Compound, Symmetry, System, measured, Method, Remark, Result
Ga6P3As2Sb, Pmm2, "neutral Ga vacancy (site 3 of 6), 24-atom cell, from the pure elements", -, GGA-PBEsol, doubtful, formation energy 3.79 eV
LuHOSe, #11, "(100)-oriented surface, t_film = 10.1 Å", -, optPBE-vdW, -, electron affinity 3.01 eV
magnesium cadmium selenide MgCd2Se3, #1, -, -, DD-RSH-CAM, -, calculated widest gap near the Fermi level 2.388 eV; calculated gap between filled and empty levels 2.388 eV
magnesium zinc oxide MgZn4O5, #160, -, "Zn0.8Mg0.2O (alloy, wurtzite, P63mc): optical gap = 3.75 eV (film, 300 K, nominal composition, Mg fraction 0.1725 by EDX, Tauc plot of absorption)", HSE, -, calculated widest gap near the Fermi level 2.677 eV; calculated gap between filled and empty levels 2.677 eV